Au₃In₂GaO₆ (C2/m) by DFT (PBEsol) → Debye temperature from elastic constants 287.2 K
Hf3TiC4 (Pmmm) by DFT (PBEsol) → Debye temperature from elastic constants 588.9 K
ScGa₂AlN₄ (Cmmm) by DFT (PBEsol) → Debye temperature from elastic constants 793.2 K
K2TeO4 (I4/mmm) by HSE06 hybrid DFT → Debye temperature from elastic constants 434.6 K
Rb4HgSb2 (R-3m) by DFT (PBEsol) → Debye temperature from elastic constants 107.5 K
NiAg₅ (Cmmm) by DFT (PBEsol) → Debye temperature from elastic constants 258.5 K
MgZnGe (F-43m) by GAM → Debye temperature from elastic constants 246.4 K
BaScGaTe₄ (P-42m) by DFT (PBEsol) → Debye temperature from elastic constants 139.0 K
TiPtCu (P-6m2) by HSE06 hybrid DFT → Debye temperature from elastic constants 224.2 K
TiMo₂Al (Ama2) by DFT (PBEsol) → Debye temperature from elastic constants 458.5 K
SnSi₄C₅ (I-4m2) by DFT (PBEsol) → Debye temperature from elastic constants 879.8 K
Ba₃SnS₄ (Pmm2) by HSE06 hybrid DFT → Debye temperature from elastic constants 220.1 K